Computed values

formula	symmetry	method	wire-grid extinction ratio at 365 nm [dB]	wire-grid transmittance at 365 nm [%]
tantalum aluminum boride Ta$_{10}$Al$_6$B	P$\bar{3}$1m, No. 162	Meep, on r2SCAN	29.1	66